Formula  Space group  expt.  Functional  Result
thorium mercury bismuth nitride ThHgBiN  #129  -  LDA  mass density 12.19 g/cm³; N(EF) 0.27 per eV per atom
scandium niobium gallium silicide ScNb₄GaSi₂  #12  -  r²SCAN  mass density 6.68 g/cm³; energy relative to the most stable decomposition products 43 meV atom⁻¹; crystal binding energy relative to isolated atoms 5.88 eV/atom; N(EF) 0.50 per eV per atom
La-Al-Sn compound LaAlSn  #109  -  r²SCAN  mass density 5.83 g/cm³; energy relative to the most stable decomposition products -9 meV atom⁻¹; crystal binding energy relative to isolated atoms 4.28 eV/atom; N(EF) 0.14 per eV per atom
KAlSiTe4  P4/nbm  -  r2SCAN+rVV10  mass density 4.10 g/cm³; energy relative to the most stable decomposition products -3 meV atom⁻¹; crystal binding energy relative to isolated atoms 3.37 eV/atom
Zr-Ti-Pt compound Zr₂TiPt  #131  -  r²SCAN  mass density 9.38 g/cm³; energy relative to the most stable decomposition products 68 meV atom⁻¹; crystal binding energy relative to isolated atoms 6.02 eV/atom; N(EF) 0.98 per eV per atom
NaB₂P₂  #164  -  r²SCAN  mass density 2.56 g/cm³; energy relative to the most stable decomposition products 204 meV atom⁻¹; crystal binding energy relative to isolated atoms 4.31 eV/atom; N(EF) 0.25 per eV per atom
V2C  P-3m1  density = 5.75 g/cm³ (Mo2C type, x-ray)  r²SCAN  mass density 5.86 g/cm³; energy relative to the most stable decomposition products 12 meV atom⁻¹; crystal binding energy relative to isolated atoms 6.21 eV/atom; N(EF) 0.35 per eV per atom
Y-Ru compound YRu  #221  -  r²SCAN  mass density 8.09 g/cm³; energy relative to the most stable decomposition products 37 meV atom⁻¹; crystal binding energy relative to isolated atoms 5.50 eV/atom; N(EF) 0.60 per eV per atom
Hg₃ZrTe₂Br₆  #15  -  r2SCAN+rVV10  mass density 6.18 g/cm³; energy relative to the most stable decomposition products -17 meV atom⁻¹; crystal binding energy relative to isolated atoms 2.76 eV/atom
cuprous bromide-IV  -  CuBr (F-43m): density = 5.05 g/cm³, cohesive energy = 2.9 eV per atom  r2SCAN+rVV10  mass density 5.58 g/cm³; energy relative to the most stable decomposition products 51 meV atom⁻¹; crystal binding energy relative to isolated atoms 3.11 eV/atom
NbP5O15  P1  -  r²SCAN  mass density 2.81 g/cm³; crystal binding energy relative to isolated atoms 5.42 eV/atom
Mg₀.₅Zn₀.₅SiO₃ orthopyroxene  -  -  r²SCAN  mass density 3.72 g/cm³; energy relative to the most stable decomposition products 6 meV atom⁻¹; crystal binding energy relative to isolated atoms 5.73 eV/atom